formula & symmetry & system & functional & remark & relaxed work of separation W$_{sep}$ (both surfaces combined) [J/m2] \\
\hline
Al & Fm$\bar{3}$m & cleavage fracture along a (111) sheet of H_i defects, 3.63 H per nm² or 1 per 4 primitive cells of the plane, neutral cell, cut between atomic planes 2.30 Å apart & RPBE on rescaled r²SCAN geometries & not checked against measurements & 1.205 \\
Cu & Fm$\bar{3}$m & cleavage fracture on a (111) plane decorated with Ca_Cu substitutional defects, 4.52 Ca per nm² or 1 per 4 primitive cells of the plane, neutral cell, cut between atomic planes 2.06 Å apart & PBEsol on rescaled r²SCAN geometries & not checked against measurements & 1.387 \\
Co & P6$_3$/mmc & cleavage fracture on a (0001) plane decorated with Si_Co substitutional defects, 4.78 Si per nm² or 1 per 4 primitive cells of the plane, neutral cell, cut between atomic planes 1.98 Å apart & r²SCAN+rVV10 on rescaled PBEsol geometries & not checked against measurements & 4.61 \\